Calculated properties

formula; system; method; remark; result
gaseous CH2ClI⁺; doublet, cation of: chloroiodomethane; ωB97X-D3(BJ); -; "Hirshfeld ρs(Cl) 0.24; Hirshfeld ρs(I) 0.75"
low-density a-InGaZnO4 model with ρ = 4.75 g·cm⁻³; "Ga atom (with a share of the trapped electrons; neighbours O at 1.83, 1.88 and 1.93 Å; nearest metal Ga at 2.42 Å; 2.96 Å from the defect) at interstitial H (charge -1; as a hydroxyl; nearest metals Ga at 2.4 Å, Zn at 2.6 Å, In at 2.6 Å, Ga at 3.0 Å and Ga at 3.1 Å)"; DFT-r2SCAN; "not checked against measurements; a learned potential made the glass; metals trap two of the electrons, and in HSE06 such forms are almost never as stable as charge +1; includes a lasting rearrangement of the glass; without the cell's charged background, about 0.2 eV higher per unit of positive charge; with the core hole its sign may differ"; "Ga 1s XPS binding energy shift (initial-state approximation) referenced to the mean of all Ga sites in the defect-free film -0.05 eV; initial-state gallium 1s core-electron binding energy minus that of the same atom without the defect -0.21 eV"